compound & symmetry & system & functional & DOS within ~0.4 eV of E$_{F}$ [states/eV per atom] \\
\hline
Ba6IrPtAu2 & R3 & neutral Au vacancy (site 1 of 2), 30-atom cell & DFT (r2SCAN) & 0.643 \\